C10H16N2O3Se4 (space group C2/c) was studied in rVV10, where its heat of formation equals -0.14 eV atom⁻¹.

ordered Mg0.6Hg0.4Se (space group R3m) (fixed Cd3Hg2Se5 cell) was studied in r2SCAN, where its theoretical smallest valence-to-conduction band gap at the same k-point equals 0.466 eV.